| Compound | Method | Remark | Result |
|---|---|---|---|
| one Mg atom on free-standing pristine monolayer GaSe | r2SCAN+rVV10 | not checked against measurements; a trap on the path costs more to leave | penetration barrier through the sheet from the landing site 1.57 eV |
| single W adatom on a free-standing pristine GaSe monolayer | r2SCAN+rVV10 | not checked against measurements; the top is a crossing of two electronic states; a trap on the path costs more to leave | penetration barrier through the sheet from the landing site 0.34 eV |
| single Ni atom on suspended monolayer h-BN with a six-atom nanopore (one ring missing) | r2SCAN+rVV10 | not checked against measurements; the atom falls into the opening, which then holds it; leaving the opening costs more | penetration barrier through the sheet from the landing site 0.00 eV |
| one copper atom on an unsupported 1T-HfSe2 monolayer with two selenium vacancies, one on each side, at the closest possible distance | rev-vdW-DF2 on r2SCAN+rVV10 geometries | not checked against measurements; the empty opening is metastable; leaving the opening costs more | penetration barrier through the sheet from the landing site 0.51 eV |
| one Cs atom on suspended single-layer h-BN with a 21.8° tilt GB made of 5-7 rings, B-B bonded | rev-vdW-DF2 on r2SCAN+rVV10 geometries | not checked against measurements | penetration barrier from above, relative to the landing site 9.46 eV; energy barrier for penetration through the sheet from below, measured from the landing site 9.58 eV |
| Mg adatom on free-standing single-layer hexagonal BN with a four-atom vacancy (one N plus its three nearest neighbours) and 6 O-substituted rim atoms | rev-vdW-DF2 on r2SCAN+rVV10 geometries | not checked against measurements; the saddle is unconfirmed | penetration barrier through the sheet from the landing site 0.92 eV |
| one Ru atom on free-standing monolayer h-BN with a six-atom hole (one ring) | r2SCAN+rVV10 | not checked against measurements; the atom falls into the opening, which then holds it; leaving the opening costs more | penetration barrier through the sheet from the landing site 0.00 eV |
| one vanadium atom on an unsupported, defect-free monolayer of 1T-TiS2 | rev-vdW-DF2 on r2SCAN+rVV10 geometries | not checked against measurements | penetration barrier through the sheet from the landing site 1.32 eV |
| Cs adatom on a free-standing 1H-WSe2 monolayer with a V_Se2 column vacancy (top and bottom Se of the same column missing) | rev-vdW-DF2 on r2SCAN+rVV10 geometries | not checked against measurements | penetration barrier through the sheet from the landing site 6.77 eV |
| one Al atom on free-standing monolayer 1H-WSe2 with two neighbouring Se vacancies in the upper face | RPBE on r2SCAN+rVV10 geometries | not checked against measurements | penetration barrier from above, relative to the landing site 2.59 eV; energy barrier for penetration through the sheet from below, measured from the landing site 1.80 eV |
| one cobalt atom on an unsupported 1T-TiS2 monolayer with two sulfur vacancies, one on each side, at the closest possible distance | rev-vdW-DF2 on r2SCAN+rVV10 geometries | not checked against measurements; the empty opening is metastable | penetration barrier through the sheet from the landing site 1.50 eV; cross-layer diffusion barrier from the global-minimum site 1.64 eV |
| single Ti adatom on a free-standing pristine 1H-TaS2 monolayer | RPBE on rev-vdW-DF2 geometries | not checked against measurements | penetration barrier through the sheet from the landing site 3.64 eV |